Simulation summary

When a (10-11) film of Ba4Au3 (about 9 Å thick, with Sr for the outermost Ba) is calculated with r²SCAN, the workfunction is 2.74 eV. We ran mBEEF on the neutral $\mathrm{V_{Ge}}$ defect in a sheet of AlGeTe$_3$ (40-atom supercell) (remark: doubtful) and found that its workfunction is 5.75 eV. When the Ag$_2$ScY$_3$(101) surface [P4/mmm, tetragonal] (13.6 Å thick) is calculated with mBEEF, the workfunction is 3.45 eV. We ran PBEsol on the (100) surface of Ti5PtZn2 [I4/mmm] (3.8 Å film) and found that its workfunction is 3.87 eV. When the In$_5$NiPd$_4$(110) surface [P4/mmm, tetragonal] (4.5 Å thick) is calculated with r2SCAN+rVV10, the workfunction is 4.56 eV. When the AlZn$_2$La$_3$(110) surface [P4/mmm, tetragonal] (13.0 Å thick) is calculated with r2SCAN+SOC, the workfunction is 3.03 eV. We ran HSE06 on the (100) surface of LaRhSiN [P4/nmm] (7.9 Å film) and found that its workfunction is 3.17 eV. When the SnZnRhIr(110) surface [F-43m, cubic] (8.8 Å thick) is calculated with TM, the workfunction is 4.86 eV. We ran r2SCAN+rVV10 on the (100) surface of Ta4Mo3 [C2/m] (15.2 Å film) and found that its workfunction is 4.21 eV. We ran r2SCAN+SOC on the RuTa$_5$(110) surface [P4/mmm, tetragonal] (9.1 Å thick) and found that its workfunction is 4.68 eV. We ran r²SCAN on the CuAg$_2$(100) surface [P4/nmm, tetragonal] (9.9 Å thick) and found that its workfunction is 4.11 eV. We ran HSE06 on the AuSb(010) surface [Pnma, orthorhombic] (7.6 Å thick) and found that its workfunction is 4.62 eV.